Simulation summary

Q: What does r2SCAN+rVV10//rev-vdW-DF2 give for SiCl* on Si-terminated IrSi(011) (axis setting b < a < c) (simulation cell of 1.57 nm² in the surface plane) (remark: not checked against measurements)?
A: The mean formation energy per adsorbate at 0.6 per nm², referenced to SiH4(g), HCl(g) and H2(g) is -1.96 eV, the mean formation energy per adsorbate at 2.5 per nm², referenced to SiH4(g), HCl(g) and H2(g) is -2.29 eV, the mean formation energy per adsorbate at 3.8 per nm², referenced to SiH4(g), HCl(g) and H2(g) is -2.25 eV, the mean formation energy per adsorbate at 5.1 per nm², referenced to SiH4(g), HCl(g) and H2(g) is -2.20 eV, the mean formation energy per adsorbate at 5.7 per nm², referenced to SiH4(g), HCl(g) and H2(g) is -2.11 eV and the mean formation energy per adsorbate at 6.4 per nm², referenced to SiH4(g), HCl(g) and H2(g) is -2.01 eV.

Q: What does r2SCAN give for antipolar o-ZrO2 (Pbca) with 6.25% Y cation substitution compensated by 1.56% vacancies on the O sublattice (-2% biaxial strain relative to the polar phase's (001) plane, lowest-energy orientation for this phase, one Zr30Y2O63 SQS cell) (remark: not checked against measurements)?
A: The pseudocubic short-axis length is 4.986 Å, the b_pc (a_pc ≤ b_pc ≤ c_pc) is 5.190 Å and the largest pseudocubic lattice parameter is 5.293 Å.

Q: What does rev-vdW-DF2 give for the O-transfer step from adsorbed CH2CHCHCH2O to the Ru(10-15) surface, CH2CHCHCH2O* → CH2CHCHCH2* + O* (remark: not checked against measurements)?
A: The reaction energy with each species adsorbed separately is -1.21 eV.

Q: What does rev-vdW-DF2 give for an ordered monolayer of the alkene C10H20 (Si-H* + R-CH=CH2 → Si-CH2CH2R*, R = octyl) on (111)-oriented silicon passivated with one hydrogen atom on each topmost atom (3.91 molecules per square nanometre, with 2 in the computational cell) (remark: this kind of calculation missed its lab check)?
A: The molecular layer thickness, taken as the vertical distance from the uncoated surface's top atom to the layer's top atom, H not counted is 9.8 Å.

Task: estimate the ωB97M-V//ωB97X-D3(BJ) result for the gas-phase dissociative electron attachment e⁻ + AlMe(tBu) → AlMe + tBu⁻ (remark: not checked against measurements).
Answer: thermochemical threshold at 0 K 1.34 eV

Task: estimate the DD-r2SCAN result for the point defect Zr_{La} in A-type La2O3 (minimum-energy configuration at every charge state) (remark: not checked against measurements).
Answer: minimum principal component of the elastic dipole tensor, charge state -1, Fermi level at the valence band maximum (positive for expansion) -5.3 eV, intermediate principal double-force moment of the defect (elastic dipole, positive = expansive), charge -1, Fermi level at the top of the valence band -0.1 eV and P_max(q = -1, E_F = E_VBM), largest eigenvalue of the elastic dipole tensor (positive = expansion) 1.4 eV

Task: estimate the r2SCAN-D4//ωB97X-D3(BJ) result for the gas-phase dissociation SI → S + I (remark: not checked against measurements).
Answer: bond dissociation energy at 0 K 2.37 eV

Q: What does r2SCAN give for an O atom (bonded to 1 In, 1 Ga and 1 Zn; to 1 In, 1 Ga and 2 Zn without the defect; 3.13 Å from the defect) at interstitial H (charge -1; as a hydroxyl; nearest metals Zn at 2.5 Å, Ga at 2.6 Å, Zn at 2.6 Å, Ga at 2.8 Å and In at 2.8 Å) in InGaZnO4 (amorphous, quench rate = 270 K/ps) (remark: not checked against measurements; a learned potential made the glass; it may ionize in a larger cell; metals trap two of the electrons, and in HSE06 such forms are almost never as stable as charge +1; without the cell's charged background, about 0.2 eV higher per unit of positive charge; with the core hole its sign may differ)?
A: The ΔE_B(O 1s, initial state) with respect to the pristine-film O average is -0.24 eV and the defect-induced initial-state shift in the O 1s binding energy of the same atom is -0.18 eV.

Q: What does a collision-limit estimate on CCSD(T)//PBE0-D3(BJ) with Lindemann falloff give for the gas-phase reaction Al(C2H5)2Br → Al(C2H5)2 + Br (remark: not checked against measurements)?
A: The log10 of the upper limit to the rate constant in s⁻¹ at 300 °C in 100 Pa of N2 is -23.5.

Task: estimate the r2SCAN+rVV10 result for adsorbed MoCl5 on the clean (001) surface of C54-TiSi2 (adsorbed as the whole molecule, 0.64 per square nanometre) (remark: the thin slab distorts; the surface is metastable, as it has a lower form; at best metastable, as a reacted form is lower in r2SCAN+rVV10).
Answer: shortest bond length between an Mo atom of the adsorbate and an Ti atom of the surface 3.11 Å, shortest bond length between an Cl atom of the adsorbate and an Ti atom of the surface 2.34 Å, shortest bond length between an Mo atom of the adsorbate and an Si atom of the surface 2.50 Å and largest adsorption-induced change in Mo-Cl bond length 0.352 Å

Task: estimate the HSE06 on r2SCAN+rVV10 geometries result for a freestanding (100)-oriented nonpolar Pbcn HfO2 thin film with a thickness of 6 cation layers (Miller indices referred to a 4.9 × 5.7 × 5.2 Å cell, clean surface) (remark: this method missed its lab check; the k-mesh can miss a band edge).
Answer: ionization energy (IE) from the bulk VBM to the mean vacuum level of the two faces 8.87 eV

Task: estimate the r2SCAN result for the Ti-C pair (Ti on Ir's site and interstitial C) in Ir (Fm-3m) (108-site supercell, 2.14 Å apart, sharing 4 host neighbours, C beside 5 Ir).
Answer: V_rel(pair) − ΣV_rel(isolated defects) -0.4 Å³, maximum host-atom displacement 0.13 Å, Bader charge on Ti 1.58 e, shortest Ti-Ir interatomic distance 2.63 Å, displacement of Ti from the ideal lattice site 0.13 Å and Bader charge on C -0.74 e

Task: estimate the ωB97M-V//PBE0-D3(BJ) result for the gas-phase reaction Zr(N(CH3)2)4 → ZrH(N(CH3)2)3 + CH3NCH2 (remark: this method missed its lab check on main-group barriers; the saddle lies below the separated products).
Answer: ΔH‡ at 298 K for one step 161.4 kJ/mol

Task: estimate the CCSD(T) with measured sublimation enthalpies result for the molybdenum growth reaction MoF5(gas) + 5/3 SiH3CH3(gas) → Mo(solid) + 5/3 SiF3CH3(gas) + 5/2 H2(gas).
Answer: ΔH_rxn(298 K) -8.32 eV

Task: estimate the PW6B95-D3(BJ)//ωB97X-D3(BJ) result for the gas-phase ligand exchange SiH2I2 + AlH3 → SiH3I + AlH2I (remark: not checked against measurements).
Answer: Δ‡H at 298 K (singlet PES, referenced to separated reactants) -11.9 kJ/mol

Q: What does r2SCAN+rVV10 give for adsorbed C2H6 on a bare α-Al2O3 (0001) surface (adsorbed as the whole molecule, 0.73 per square nanometre)?
A: The net atoms-in-molecules (Bader) charge on the adsorbate is 0.00 e and the ΔE_vac on adsorption is -0.38 eV.

Task: estimate the PBEsol result for polar orthorhombic (Pca21) HfO2 with Ba on 3.12% of the cation sites and compensating vacancies on 1.56% of the O sites ((111) film at -1% biaxial strain, one quasi-random Hf31BaO63 cell, uniform polarization reversal with oxygen crossing the cation planes, through Pbcm) (remark: the same calculation in r2SCAN+rVV10 missed its lab check; real films switch at far lower fields).
Answer: ideal coercive field from the steepest point of the switching energy profile, forward 19.2 MV/cm and intrinsic coercive field for backward switching, from the steepest slope of the energy path 21.4 MV/cm

Task: estimate the LAK on r2SCAN geometries result for Ge:Te (Fd-3m, [Te] = 6.8×10²⁰ cm⁻³, 1.56% of Ge sites) (periodic charge-neutral doping, pristine r2SCAN lattice constants, SOC not included, using the L-valley conduction band edge) (remark: not checked against measurements).
Answer: total spin moment per impurity 0.13 Bohr magnetons, Te magnetic moment 0.00 Bohr magnetons and moment carried by the atoms neighbouring tellurium 0.06 Bohr magnetons

Task: estimate the HSE06 result for the point defect N_{O} in rutile GeO2 (P4_2/mnm) (charge 0, spin 1/2, about C2v symmetry, nucleus: O with 3 Ge at 1.87 to 1.91 Å, 2.69 Å from the atom with the most spin, mean of 4 alike).
Answer: ¹⁷O Fermi contact term -1.71 MHz, ¹⁷O anisotropic hfi parameter (A∥ − a)/2 -2.35 MHz, C_Q(¹⁷O) 7.84 MHz, asymmetry parameter η 0.11, atomic spin population (Voronoi partitioning) 0.010 electrons and p contribution to the site's PAW-sphere spin magnetisation 0.009 electrons

Task: estimate the ωB97M-V//PBE0-D3(BJ) result for the gas-phase reaction Mg(tBu)2 → Mg(tBu) + tBu (remark: not checked against measurements).
Answer: bond dissociation enthalpy, ΔH_298 191.2 kJ/mol, Δ_rG (298 K, 1 bar) 136 kJ/mol, Δ_rG (500 K, 1 bar) 97 kJ/mol and Δ_rG (700 K, 1 bar) 57 kJ/mol

Task: estimate the rev-vdW-DF2 result for the F-transfer step from adsorbed OC(O)CC(O)CF2O to the Cu(111) surface, OC(O)CC(O)CF2O* → OC(O)CC(O)CFO* + F* (remark: this method missed its lab check).
Answer: E_a from the adsorbed reactant 0.12 eV

Task: estimate the r2SCAN+rVV10 result for a freestanding (011)-oriented nonpolar Pbcn Hf0.5Zr0.5O2 thin film with a thickness of 7 cation layers (orientation given in the axes of a 4.9 × 5.7 × 5.2 Å cell, Hf planes alternating with Zr planes, both faces clean) (remark: this method missed its lab check).
Answer: Δd_1,2/d_bulk (cation layers counted from the higher-vacuum-level face) -18.4 %, Δd_2,3/d_bulk (cation layers counted from the higher-vacuum-level face) 1.7 %, Δd_3,4/d_bulk (cation layers counted from the higher-vacuum-level face) 1.6 %, Δd_4,5/d_bulk (cation layers counted from the higher-vacuum-level face) 1.6 %, Δd_5,6/d_bulk (cation layers counted from the higher-vacuum-level face) 0.5 % and Δd_6,7/d_bulk (cation layers counted from the higher-vacuum-level face) -18.0 %

Q: What does RPBE//rev-vdW-DF2 give for the reaction CH3C(CH3)N* → CH3C(CH2)N* + H* on Si-terminated Mo3Si(110)?
A: The E_a from the adsorbed reactant is 1.22 eV.

Q: What does transition-state theory on r2SCAN+rVV10 give for the reaction O-H* + MoCl5 → O-MoCl4* + HCl at a full inhibitor layer of acetic acid (bound by AcOH + OH* → C2H3O2* + H2O; 3.4 per nm²), less one molecule per cell, on non-crystalline SiO2 with 4.1 surface OH groups per square nanometer (1.45 nm² surface unit cell, gas-phase pressure of 10 Pa) (remark: not checked against measurements; one patch of a glass that a learned potential made; the slab has a lower form; with estimated vibrations)?
A: The Arrhenius E_a of the reaction from the adsorbed state at 400 °C is 1.33 eV, the log10 of the prefactor of the reaction from the adsorbed state in s⁻¹ at 400 °C is 13.2, the log10 of the forward rate constant from the adsorbed state (s⁻¹) at 400 °C is 3.2, the log10 of the reverse rate constant in s⁻¹ at 400 °C is 6.8 and the log10 of the reaction probability per impingement at T = 400 °C is -6.0.